When Hf3Ti2MoN6 in No. 6 (-2.4% biaxial strain in the (010) plane, other dimensions held) is calculated with DFT-r2SCAN (remark: doubtful), the elastic strain energy is 27.48 meV per atom.
When Al2PAs in No. 156 (+1.2% shear strain between [0001] and [1-100]) is calculated with GLLB-SC, the reciprocal of the direction-averaged inverse hole effective mass is 0.411 mₑ.
We ran DFT-r2SCAN on KScZr2O6 in Amm2 and found that its effective mass of electrons is 1.60 mₑ.
When SnSi2O6 in No. 5 is calculated with DFT-PBE, the reciprocal of the direction-averaged inverse hole effective mass is 2.833 mₑ.
When Hg2Re2O7 in Fd-3m is calculated with PET-OMat-S (machine-learned potential) (remark: without LO-TO splitting), the ω_max(Γ) is 639 cm⁻¹.
When CoSi (cobalt monosilicide) in No. 123 is calculated with WC, the volume is 10.5 Å3/atom.
When hexagonal delafossite ScCuO2 (+2.4% biaxial strain in the (10-10) plane, other dimensions held) is calculated with DFT-r2SCAN (remark: without LO-TO splitting), the ω_max(Γ) is 683 cm⁻¹.
We ran WC on PbSbS2Br in No. 12 (-1% uniaxial strain along [100]) and found that its effective mass of electrons is 0.29 mₑ.